First-principles data

Calculations on SnAc2Te (I4_1/amd, no. 141) with r²SCAN yield a bulk elastic modulus of 46 GPa.

With r2SCAN+rVV10, we obtain for Ba2NCl (R-3m, no. 166) a bulk elastic modulus of 47 GPa.

Calculations on TaSn8Ga15O32 (P1, no. 1) with r²SCAN yield a bulk elastic modulus of 53 GPa.

With r²SCAN, we obtain for Y12Co6Ag (Im-3) a bulk elastic modulus of 49 GPa.

Calculations on B2 iron rhodium with r²SCAN yield a bulk elastic modulus of 216 GPa.

Calculations on Y3AsO6 (R-3, no. 148) with r²SCAN yield a bulk elastic modulus of 147 GPa.

With r2SCAN+rVV10, we obtain for cubic PbTiO3 (Pm-3m) a bulk elastic modulus of 198 GPa. Experiment gives PbTiO3 (tetragonal perovskite, P4mm) a bulk modulus of 85.7 GPa (X-ray diffraction).

Calculations on ZnPb3K8Cl16 (C2/m, no. 12) with r2SCAN+rVV10 yield a bulk elastic modulus of 22 GPa.

With r²SCAN, we obtain for Rh3CeB2 (P6/mmm, no. 191) a bulk elastic modulus of 220 GPa.

Calculations on AgCuHgGeS4 (I-4) with r²SCAN yield a bulk elastic modulus of 68 GPa.

Calculations on Be3ZnTe4 (P-43m, no. 215) with r²SCAN yield a bulk elastic modulus of 57 GPa.

Calculations on fcc iridium with r²SCAN yield a bulk elastic modulus of 380 GPa. As measured, it has a bulk modulus of 355 GPa (fcc).

With r2SCAN+rVV10, we obtain for GaBa2Te4 (P2_1/c, no. 14) a bulk elastic modulus of 28 GPa.

With r2SCAN+rVV10, we obtain for Nb2CuTe4 (Pm, no. 6) a bulk elastic modulus of 66 GPa.

With r²SCAN, we obtain for MoTa3N2 (P4mm, no. 99) a bulk elastic modulus of 307 GPa.

Calculations on Sc2RaO2 (I4/mmm, no. 139) with r2SCAN+rVV10 yield a bulk elastic modulus of 39 GPa.

With r²SCAN, we obtain for Ga5Co6Fe (P-3m1, no. 164) a bulk elastic modulus of 193 GPa.

With r2SCAN+rVV10, we obtain for VOCl (vanadium(III) oxychloride) (Pmmn, no. 59) a bulk elastic modulus of 44 GPa.

With r2SCAN+rVV10, we obtain for Ti3CaN4 (Pm-3m, no. 221) a bulk elastic modulus of 244 GPa.

With r2SCAN+D4, we obtain for USb2O6 (C2/m, no. 12) a bulk elastic modulus of 45 GPa.

Calculations on AlNb3B8 (P6/mmm, no. 191) with r²SCAN yield a bulk elastic modulus of 255 GPa.

With r²SCAN, we obtain for NaK2Cl3 (P-3m1, no. 164) a bulk elastic modulus of 21 GPa.

With r²SCAN, we obtain for Sr3ZnTa2O9 (P-3m1) a bulk elastic modulus of 162 GPa.

With r²SCAN, we obtain for Zn2Sc (P6/mmm, no. 191) a bulk elastic modulus of 86 GPa.